Calculated properties

At the r²SCAN level, an O atom (bonded to 3 In; to 2 In and 1 Zn without the defect; 3.77 Å from the defect) at an O vacancy (charge +2; the missing O was bonded to 1 Ga and 2 Zn; nearest metals Zn at 2.4 Å, Zn at 2.5 Å, Ga at 3.0 Å, Zn at 3.1 Å and Ga at 3.3 Å) in amorphous oxide with a metal composition of In:Ga:Zn = 1:1:2 (remark: such values missed their lab check; a learned potential made the glass) shows a quadrupole coupling C_Q of ¹⁷O of 4.44 MHz and a field-gradient asymmetry η of 0.55.

At the HSE06 on r2SCAN geometries level, an O atom (bonded to 2 In and 1 Ga; 3.77 Å from the defect) at interstitial H (charge +1; as a hydroxyl; nearest metals In at 2.5 Å, In at 2.5 Å, In at 2.7 Å, Zn at 3.0 Å and In at 3.3 Å) in amorphous oxide with a metal composition of In:Ga:Zn = 2:1:2 (remark: such values missed their lab check; a learned potential made the glass) shows a quadrupole coupling C_Q of ¹⁷O of 4.88 MHz.